According to DFT (PBEsol), Zr2CoPtSi2 (C2/m) has an elastic Debye temperature θD of 476.0 K. According to DFT (PBEsol), NbCo2Cu (I4/mmm) has an elastic Debye temperature θD of 415.7 K.